Computed values

At the r²SCAN level, Zr_Ta in LiBa₃Ta₂O₉ in P3̄m1, no. 164 (sublattice concentration 1/6) shows a lattice constant a of 5.824 Å, a lattice constant c of 7.228 Å, a mean distance from the doped site to its 6 nearest neighbours of 2.089 Å and a change in volume per atom of 1.012 %.
According to GGA-PBEsol, Mg substituting for Cu in T′-La2CuO4 in I4/mmm (1 in 5) has a lattice constant a of 3.981 Å, a lattice constant c of 12.44 Å, a mean distance from the doped site to its 4 nearest neighbours of 2.035 Å and a change in volume per atom of 0.544 %.
At the HSE06 level, P_N (site 2 of 3) in Ga₂AlN₃ in Cc, no. 9 (sublattice concentration 1/24) shows a lattice constant a of 9.558 Å, a lattice constant b of 5.514 Å, a lattice constant c of 6.066 Å, a mean distance from the doped site to its 4 nearest neighbours of 2.207 Å and a change in volume per atom of 2.815 %.
According to HSE06, HgZnSSe in Cm has a lattice constant a of 15.08 Å, a lattice constant b of 4.095 Å, a lattice constant c of 7.130 Å, a density of 6.396 g/cm³, a mean distance to the nearest neighbour of 2.459 Å and a β of the conventional cell of 117.2 °.
According to r²SCAN, Nb_Hf in Hf₄Co₇Ge₆ in Im3̄m, no. 229 (sublattice concentration 1/8) (remark: doubtful: the cells may be in different spin or electronic states, so their differences needn't come from the stated change) has a lattice constant a of 7.820 Å, a mean distance from the doped site to its 12 nearest neighbours of 2.766 Å and a change in volume per atom of 1.593 %.
According to rVV10, Ag_Sb in SnSb₂Te₄ in R3̄m, no. 166 (sublattice concentration 1/8) has a lattice constant a of 4.401 Å, a lattice constant c of 41.54 Å, a mean distance from the doped site to its 6 nearest neighbours of 3.088 Å and a change in volume per atom of -2.554 %.
At the HSE06 level, I_Te (site 2 of 6) in CsSiTe₃ in Cc, no. 9 (sublattice concentration 1/24) shows a lattice constant a of 8.721 Å, a lattice constant b of 14.21 Å, a lattice constant c of 13.67 Å, a mean distance from the doped site to its nearest neighbour of 2.517 Å and a change in volume per atom of 1.080 %.
According to r²SCAN, Hf₄FePt in P4/mcc, no. 124 has a lattice constant a of 6.373 Å, a lattice constant c of 5.606 Å, a density of 14.07 g/cm³, a mean distance to the nearest neighbour of 2.669 Å and a shortest distance between two atoms of 2.642 Å.
At the HSE06 level, LaY₃S₆ in P2₁/m, no. 11 shows a lattice constant a of 11.07 Å, a lattice constant b of 4.010 Å, a lattice constant c of 11.34 Å, a density of 4.164 g/cm³, a mean distance to the nearest neighbour of 2.739 Å and a β of the conventional cell of 108.6 °.
At the r²SCAN level, Nb_W in Co₂WSi₃ in P4̄m2, no. 115 (sublattice concentration 1/4) shows a lattice constant a of 3.843 Å, a lattice constant c of 5.482 Å, a mean distance from the doped site to its 4 nearest neighbours of 2.383 Å and a change in volume per atom of 0.754 %.
At the GGA-PBEsol level, In_Mo (site 3 of 3) in a sheet of TaMo₃ReS₁₀ (sublattice concentration 1/6) shows a lattice constant a of 3.223 Å, a lattice constant b of 13.93 Å, a height between the outermost atoms of 3.224 Å, a mean distance from the doped site to its 6 nearest neighbours of 2.574 Å and a change in area per atom of 3.472 %.
According to r²SCAN, Ra2ZrSnO6 in Fm-3m has a lattice constant a of 8.419 Å.
According to GGA-PBEsol, Ag_Ni (site 1 of 2) in Pd₅Ni₃ in P4/mmm, no. 123 (x_Ag = 8.33%) has a lattice constant a of 2.696 Å, a lattice constant c of 14.64 Å, a mean distance from the doped site to its 12 nearest neighbours of 2.676 Å and a change in volume per atom of 1.405 %.
According to r²SCAN, HfNb4MoN6 in R3 has a lattice constant a of 5.148 Å and a lattice constant c of 16.76 Å.
According to r²SCAN, Ca₈As₅Se in I4̄, no. 82 has a lattice constant a of 8.913 Å and a lattice constant c of 8.927 Å.
At the HSE06 level, As_Sc in wolframite-type ScNbO₄ (sublattice concentration 1/4) shows a lattice constant a of 4.838 Å, a lattice constant b of 5.684 Å, a lattice constant c of 5.155 Å, a mean distance from the doped site to its 6 nearest neighbours of 2.176 Å and a change in volume per atom of 2.143 %.
According to r²SCAN, Sc₇Si₂Te₂ in Imm2, no. 44 has a lattice constant a of 3.996 Å, a lattice constant b of 13.82 Å and a lattice constant c of 8.819 Å.
According to HSE06, Ra₂ScSbO₆ in Fm3̄m, no. 225 has a lattice constant a of 8.308 Å, a density of 8.278 g/cm³, a mean distance to the nearest neighbour of 2.209 Å and a mean distance from Ra to its 12 nearest neighbours of 2.938 Å.
According to r²SCAN, Mo_Nb in NbAs₂ in C2/m, no. 12 (sublattice concentration 1/16) has a lattice constant a of 9.350 Å, a lattice constant b of 3.422 Å, a lattice constant c of 7.822 Å, a mean distance from the doped site to its 11 nearest neighbours of 2.838 Å and a change in volume per atom of -0.403 %.
At the GGA-PBEsol level, Os substituting for Fe in Ru3FeGa2 in P4/mmm (1 in 4) shows a lattice constant a of 2.951 Å, a lattice constant c of 9.068 Å, a mean distance from the doped site to its 8 nearest neighbours of 2.603 Å and a change in volume per atom of 1.079 %.
According to r²SCAN, Ga₃AlP₂As₂ in Cmm2, no. 35 has a lattice constant a of 7.863 Å, a lattice constant b of 7.867 Å and a lattice constant c of 5.569 Å.
At the r²SCAN level, Mn_Rh in ScRh₂NiB in P4/mmm, no. 123 (sublattice concentration 1/12) shows a lattice constant a of 4.094 Å, a lattice constant c of 3.865 Å, a mean distance from the doped site to its 2 nearest neighbours of 1.972 Å and a change in volume per atom of -0.054 %.
At the HSE06 level, Ir_Pd in Mg₂PdO₄ in Cmmm, no. 65 (sublattice concentration 1/4) shows a lattice constant a of 5.963 Å, a lattice constant b of 8.469 Å, a lattice constant c of 3.009 Å, a mean distance from the doped site to its 6 nearest neighbours of 1.999 Å and a change in volume per atom of 0.586 %.
At the r²SCAN level, ordered In₀.₅Al₀.₅N in Pm, no. 6 shows a lattice constant a of 7.864 Å, a lattice constant b of 3.297 Å, a lattice constant c of 7.930 Å and a β of the conventional cell of 93.56 °.